HCOOH adsorbed on Mo(321) precovered with 3.0 (CH3)3CN per nm², 1.67 nm² cell by RPBE//rev-vdW-DF2 (remark: the same calculation in rev-vdW-DF2 missed its lab check on clean surfaces; the layer rearranges into a lower form than its reference; the search may have missed a lower arrangement of the layer) → ΔE_ads (negative for stable adsorption) 0.02 eV
TiN(111)/Hf0.5Zr0.5O2 (orthorhombic)/TiN(111) + 5.6 O/nm², interstitial N (1.4 Å outside the electrode's outer plane that the polarization points away from; nearest its centre are N at 0.0 Å, Ti at 2.0 Å and Ti at 2.1 Å) in a stack by PBEsol on r2SCAN geometries (remark: atoms' shifts narrowly missed their lab check; one small model of the interface; the oxide has a head-to-head domain wall; includes a wider rearrangement of the stack; atoms move off their sites) → initial-state N 1s BE with the defect minus that without it, for one atom 2.8 Å from the defect center -0.02 eV, initial-state O 1s BE with the defect minus that without it, for one atom 2.9 Å from the defect center -0.26 eV, mean initial-state O 1s core-electron binding energy shift (ΔCEBE) induced by the defect on 3 atoms lying 3.0 Å from its centre -0.14 eV, initial-state N 1s BE with the defect minus that without it, for one atom 3.0 Å from the defect center 0.02 eV, initial-state O 1s BE with the defect minus that without it, for one atom 3.1 Å from the defect center -0.14 eV, initial-state N 1s BE with the defect minus that without it, for one atom 3.2 Å from the defect center -0.07 eV